Calculated properties

* 3C-silicon carbide (F4̄3m), S_{C} center, q = +1, 1 unpaired spin: r2SCAN meta-GGA (remark: sensitive to a small gap between the defect's levels) direction-independent on-site spring constant k of sulfur 19.1 eV/Å²
* diamond-cubic germanium (Fd3̄m), S_{Ge} center, q = +2: HSE06 hybrid DFT (remark: from a small supercell, whose images affect the defect strongly) direction-independent on-site spring constant k of sulfur 5.7 eV/Å²